Simulation summary

1. Bi₃O₇As (R3m): HSE06 electronic permittivity 4.67, refractive index 2.16, birefringence 0.098, reflectance below the gap 0.135, electronic polarisability 22.4 Å³ per formula unit
2. VLa₂CaO₆ (P2₁/c): HSE06 electronic permittivity 4.49, refractive index 2.12, birefringence 0.084, reflectance below the gap 0.129, electronic polarisability 17.2 Å³ per formula unit
3. La2MoO6 (I-42m): r2SCAN electronic permittivity 3.87, ionic permittivity 11.0, refractive index 1.97, birefringence 0.000, reflectance below the gap 0.106, electronic polarisability 17.4 Å³ per formula unit
4. C₄H₁₄Cl₂NO₈Sm (P2₁): HSE06 electronic permittivity 2.47, refractive index 1.57, birefringence 0.053, reflectance below the gap 0.049, electronic polarisability 23.8 Å³ per formula unit
5. alpha-ZrS₂O₈: HSE06 electronic permittivity 3.10, refractive index 1.76, birefringence 0.044, reflectance below the gap 0.076, electronic polarisability 12.7 Å³ per formula unit
6. KHoBeF6 (P21/m): HSE06 electronic permittivity 2.08, refractive index 1.44, birefringence 0.017, reflectance below the gap 0.033, electronic polarisability 7.32 Å³ per formula unit
7. MgBaS₂ (Pnma): HSE06 electronic permittivity 4.34, refractive index 2.08, birefringence 0.022, reflectance below the gap 0.124, electronic polarisability 13.1 Å³ per formula unit
8. Ca₃SbP (Pnma): HSE06 electronic permittivity 7.54, refractive index 2.75, birefringence 0.052, reflectance below the gap 0.217, electronic polarisability 24.8 Å³ per formula unit
9. SnGeSe2 (Pmc21): HSE06 electronic permittivity 13.7, refractive index 3.70, birefringence 0.195, reflectance below the gap 0.330, electronic polarisability 19.6 Å³ per formula unit
10. In2Mo3O12 (Pbcn): HSE06 electronic permittivity 2.87, refractive index 1.69, birefringence 0.025, reflectance below the gap 0.066, electronic polarisability 28.9 Å³ per formula unit
11. Sm2Cu(SO4)2(TeO3)2 (P-1): r²SCAN and HSE06 electronic permittivity 3.28, ionic permittivity 5.61, refractive index 1.81, birefringence 0.113, reflectance below the gap 0.083, electronic polarisability 29.9 Å³ per formula unit
12. In₂ZnGeN₄ (I4̄2m): HSE06 electronic permittivity 6.07, refractive index 2.46, birefringence 0.013, reflectance below the gap 0.179, electronic polarisability 16.1 Å³ per formula unit
13. half-Heusler RuNbSb: r2SCAN electronic permittivity 20.1, ionic permittivity 14.8, refractive index 4.49, birefringence 0.000, reflectance below the gap 0.404, electronic polarisability 12.1 Å³ per formula unit
14. SbP₃O₉ (Cc): r2SCAN electronic permittivity 2.71, ionic permittivity 6.08, refractive index 1.65, birefringence 0.062, reflectance below the gap 0.060, electronic polarisability 16.8 Å³ per formula unit
15. GaSc₂F₉ (P3̄m1): r2SCAN electronic permittivity 2.10, ionic permittivity 4.64, refractive index 1.45, birefringence 0.001, reflectance below the gap 0.034, electronic polarisability 11.8 Å³ per formula unit
16. Nb₄Li₂O₁₁ (C2/c): r2SCAN (remark: has imaginary modes) electronic permittivity 5.44, refractive index 2.33, birefringence 0.101, reflectance below the gap 0.160, electronic polarisability 29.3 Å³ per formula unit, highest polar longitudinal frequency 910 cm-1
17. RbZnH₂Se₂O₆Br (P2/c): r2SCAN electronic permittivity 2.91, ionic permittivity 3.47, refractive index 1.71, birefringence 0.079, reflectance below the gap 0.068, electronic polarisability 19.7 Å³ per formula unit
18. AuSbS₂ (C2/c): r²SCAN and r²SCAN+rVV10 electronic permittivity 7.87, ionic permittivity 2.78, refractive index 2.81, birefringence 0.232, reflectance below the gap 0.225, electronic polarisability 16.6 Å³ per formula unit
19. FeAlTeO6 (P-31c): r²SCAN+U and HSE06 electronic permittivity 4.29, ionic permittivity 11.1, refractive index 2.07, birefringence 0.018, reflectance below the gap 0.121, electronic polarisability 11.5 Å³ per formula unit
20. PdSr₂TeO₆ (C2/m): HSE06 electronic permittivity 4.10, refractive index 2.02, birefringence 0.180, reflectance below the gap 0.115, electronic polarisability 16.8 Å³ per formula unit
21. VAg₃Se₂S₂ (Cmm2): HSE06 electronic permittivity 5.22, refractive index 2.28, birefringence 0.037, reflectance below the gap 0.153, electronic polarisability 30.0 Å³ per formula unit
22. MoOF₃ (Cm): HSE06 electronic permittivity 4.31, refractive index 2.08, birefringence 0.784, reflectance below the gap 0.122, electronic polarisability 7.76 Å³ per formula unit
23. K₂Fe₂O₉As₂ (Pnma): HSE06 electronic permittivity 3.13, refractive index 1.77, birefringence 0.150, reflectance below the gap 0.077, electronic polarisability 21.9 Å³ per formula unit
24. Cu₂SrF₆ (C2/m): r²SCAN and HSE06 electronic permittivity 2.17, ionic permittivity 4.64, refractive index 1.47, birefringence 0.067, reflectance below the gap 0.036, electronic polarisability 8.60 Å³ per formula unit
25. InBiSe₂ (R3m): r²SCAN and r²SCAN+rVV10 electronic permittivity 19.0, ionic permittivity 45.8, refractive index 4.35, birefringence 0.242, reflectance below the gap 0.392, electronic polarisability 23.9 Å³ per formula unit
26. HfMgSr₂S₅ (Cmc2₁): HSE06 electronic permittivity 5.13, refractive index 2.27, birefringence 0.178, reflectance below the gap 0.150, electronic polarisability 29.4 Å³ per formula unit
27. Ba2CuWO6 (I4/mmm): r²SCAN and HSE06 electronic permittivity 4.56, ionic permittivity 18.3, refractive index 2.13, birefringence 0.118, reflectance below the gap 0.131, electronic polarisability 17.5 Å³ per formula unit
28. InLaTe₂ (Amm2): HSE06 electronic permittivity 18.4, refractive index 4.29, birefringence 1.325, reflectance below the gap 0.386, electronic polarisability 25.3 Å³ per formula unit
29. SrGeO₃ (C2/c): r2SCAN electronic permittivity 3.08, ionic permittivity 6.65, refractive index 1.75, birefringence 0.046, reflectance below the gap 0.075, electronic polarisability 7.36 Å³ per formula unit
30. NaMnAs (P4/nmm): r²SCAN and HSE06 electronic permittivity 7.68, ionic permittivity 4.25, refractive index 2.77, birefringence 0.404, reflectance below the gap 0.221, electronic polarisability 10.1 Å³ per formula unit
31. KAuF6 (R-3m): r2SCAN (remark: has imaginary modes) electronic permittivity 2.45, refractive index 1.57, birefringence 0.056, reflectance below the gap 0.049, electronic polarisability 9.40 Å³ per formula unit, highest polar longitudinal frequency 661 cm-1
32. Cu₂Na₂Si₄O₁₁ (P1̄): r²SCAN and HSE06 electronic permittivity 2.42, ionic permittivity 2.59, refractive index 1.55, birefringence 0.094, reflectance below the gap 0.047, electronic polarisability 20.1 Å³ per formula unit